Calculated properties

| crystal | case | method | remark | result |
|---|---|---|---|---|
| a free-standing (100) film of 8 cation layers cut from tetragonal (P42/nmc) HfO2 | indexed on a 3.6 × 3.6 × 5.2 Å cell, with 1 H2O taken up on each face per 37 Å² cell | PBEsol on r2SCAN+rVV10 geometries | not checked against measurements; it may have no barrier to the lower form; sensitive to the arrangement of H; only metastable | magnitude of the difference between its faces' vacuum levels 1.04 eV |
| Cu (111), bare | reaction [C4H9O3P]H* + RuO4 → [C4H9O3P]ORuO2(OH)* at a full inhibitor layer of butylphosphonic acid (bound by BuPO3H2 → PC4H10O3* + ½ H2; 5.4 per nm²), 1.48 nm² supercell, gas pressure 10 Pa | transition-state theory on r2SCAN+rVV10 | not checked against measurements; the adsorbed precursor is ionized, so this holds only at about one per cell; with estimated vibrations | Arrhenius activation energy of the reaction from the adsorbed state (250 °C) 1.11 eV; log10 of the prefactor of the reaction from the adsorbed state in s⁻¹ (250 °C) 11.6; log10 of the rate constant of the reaction from the adsorbed state in s⁻¹ (250 °C) 0.8 |
| gas-phase reaction SnCl4 + CH3OH → Sn(CH3O)Cl3 + HCl | - | ωB97M-V//ωB97X-D3(BJ) | - | Eckart tunneling factor at the highest transition state (100 °C) 1; Eckart tunneling factor at the highest transition state (200 °C) 0.99; Eckart tunneling factor at the highest transition state (300 °C) 0.99; Eckart tunneling factor at the highest transition state (400 °C) 0.99 |
| amorphous In-Ga oxide (In:Ga = 3:1) | In atom (neighbours O at 2.07, 2.10, 2.11, 2.19 and 2.23 Å; nearest metal In at 3.22 Å; 2.44 Å from the defect) at interstitial H (charge +1; as a hydroxyl; nearest metals In at 2.4 Å, Ga at 2.6 Å, In at 2.7 Å, In at 2.9 Å and Ga at 3.2 Å) | LAK ΔSCF on r2SCAN geometries | not checked against measurements; a learned potential made the glass; without the cell's charged background, about 0.2 eV higher per unit of positive charge | core-level In 3d binding-energy shift (relative to its element's mean in the defect-free film) 0.70 eV |
| isolated neutral V–Cd diatomic system | head-on impact, CM-frame energies, lowest electronic state obtained | scalar-relativistic MP2 | not checked against measurements | distance of closest approach (at 1 eV) 2.175 Å; distance of closest approach (at 3 eV) 1.967 Å; distance of closest approach (at 10 eV) 1.668 Å; distance of closest approach (at 30 eV) 1.380 Å; distance of closest approach (at 100 eV) 1.077 Å; distance of closest approach (at 300 eV) 0.827 Å |
| hafnon (hafnium orthosilicate) | Al_Hf center, chemical potentials referenced to the elemental phases | HSE06 | a hybrid suits this metal reservoir poorly; not checked against measurements | formation energy with Fermi level in mid gap 4.15 eV; most stable charge with Fermi level in mid gap -1 e; formation energy with Fermi level at valence band top (charge +1) 5.76 eV; formation energy with Fermi level at valence band top (charge -1) 7.76 eV |
| amorphous In-Ga oxide (In:Ga = 1:1) | Ga atom (bonded to 4 O; 3.57 Å from the defect) at an O vacancy (charge +2; the missing O was bonded to 2 In and 1 Ga; nearest metals Ga at 2.5 Å, In at 2.5 Å, In at 2.6 Å, Ga at 2.7 Å and In at 3.4 Å) | LAK on r2SCAN geometries | such values missed their lab check; a learned potential made the glass | quadrupole coupling C_Q of ⁷¹Ga 26.9 MHz |
| octafluorocyclobutane adsorbed on bare NiAl(110) | undissociated, 1.08 molecules/nm² | r2SCAN+rVV10 | - | shortest nonbonded distance from adsorbate F to surface Ni 3.36 Å |
| a free-standing (100) film of 2 cation layers cut from brookite (Pbca) TiO2 | indexed on a 9.2 × 5.4 × 5.1 Å cell, bare | HSE06 on r2SCAN+rVV10 geometries | not checked against measurements; the film left that phase as it relaxed, and what it became depends on the search | excess energy per surface area (mean of both faces, relative to the crystal) 0.653 J/m²; magnitude of the difference between its faces' vacuum levels 0.00 eV |
| amorphous SiO2 with 4.1 OH per nm² | Co atom (in a molecule with no bond to the surface; bonded to 7 C) of intact adsorbed CoCp(CO)2, coverage 0.69 per nm² | HSE06 ΔSCF on r2SCAN+rVV10 geometries | its lab check passed, but had no case like this; one small patch, and a learned potential made the glass; the surface is metastable, as it has a lower form; its calibration, in a metal, may not carry over; less sure for a transition metal in a compound | core-level Co 2p3/2 binding energy (from the vacuum level of the adsorbate-free surface, calibrated to one measured line) 786.29 eV |
| threefold-coordinated N with a dangling bond (bonded to three Ga) near the Al2O3/GaN(0001) interface | 1.1 Å into the GaN from interface 2, the N face, (000-1), of GaN against Al2O3, total charge 0, reaction: N• + H2 → N-H + H | r²SCAN | one path at one site in one model; the released atom ends up bonded, not free; a doubtful saddle; no saddle lies above both ends; not checked against measurements | energy of the transition state relative to the neutral dangling bond alone and H2 in the gas 0.60 eV |
| TS of the oxidative addition Mo(CO)5(g) + Si2H6(g) → Mo(SiH3)2(CO)5(g) | on the S = 0 spin surface | ωB97X-V | - | magnitude of the imaginary frequency 144 cm-1; total Hirshfeld charge on the first reactant's atoms -0.03 e |